{"compound": "orthorhombic Pb₁₅TiO₁₇", "space_group": "Pmm2, no. 25", "method": "r2SCAN+rVV10", "E_form [eV/atom]": -1.47}
{"compound": "cubic NaFeAlH₆", "space_group": "F4̄3m, no. 216", "method": "r²SCAN", "E_form [eV/atom]": -0.08}
{"compound": "MnF6", "space_group": "P-1", "method": "r2SCAN+U", "E_form [eV/atom]": -1.58}
{"compound": "rocksaline MgMoN₂", "method": "r²SCAN", "E_form [eV/atom]": -1.07}
{"compound": "orthorhombic NaCN₂H", "space_group": "Pbcm, no. 57", "method": "r2SCAN+rVV10", "E_form [eV/atom]": -0.37}
{"compound": "orthorhombic LaPu₂O₆", "space_group": "Immm, no. 71", "method": "r²SCAN", "E_form [eV/atom]": -3.46}
{"compound": "orthorhombic SrMg₅Sn₂", "space_group": "Immm, no. 71", "method": "r²SCAN", "E_form [eV/atom]": -0.30}
{"compound": "Mo", "method": "r²SCAN", "E_form [eV/atom]": 0.00}
{"compound": "tetragonal TiPd₂", "space_group": "I4/mmm, no. 139", "method": "r²SCAN", "E_form [eV/atom]": -0.65}
{"compound": "tetragonal TiCoPt₂", "space_group": "P4/mmm, no. 123", "method": "r²SCAN", "E_form [eV/atom]": -0.76}
{"compound": "monoclinic BaBi₂W₂Mo₂O₁₆", "space_group": "C2/c, no. 15", "system": "no spin", "method": "r2SCAN+rVV10", "E_form [eV/atom]": -2.23}
{"compound": "cubic CoBe₃", "space_group": "Fm3̄m, no. 225", "method": "r²SCAN", "E_form [eV/atom]": -0.14}
{"compound": "rhombohedral Ti₄C₃O", "space_group": "R3̄m, no. 166", "method": "r²SCAN", "E_form [eV/atom]": -1.47}
{"compound": "cubic Zn₃BeSe₄", "space_group": "P4̄3m, no. 215", "method": "r2SCAN+rVV10", "E_form [eV/atom]": -0.84}
{"compound": "rhombohedral InF₃", "space_group": "R3̄c, no. 167", "method": "r²SCAN", "E_form [eV/atom]": -2.80, "measured": "formation enthalpy = -1189 kJ/mol, or -3.081 eV/atom"}
{"compound": "cubic Hf₃MoN₄", "space_group": "Pm3̄m, no. 221", "method": "r²SCAN", "E_form [eV/atom]": -1.48}